formula	case	theory	remark	C_Q(¹⁷O) [MHz]
a-InGaZnO$_{4}$ at a low density of 5.24 g/cm³	O atom (bonded to 1 In, 1 Ga and 1 Zn; 3.82 Å from the defect) at interstitial H (charge -1; as H on metal; nearest metals Ga at 1.5 Å, Zn at 2.7 Å, Ga at 2.8 Å, Ga at 3.0 Å and In at 3.0 Å)	HSE06 on r2SCAN geometries	such values missed their lab check; a learned potential made the glass; usually not the lowest form at this charge	6.34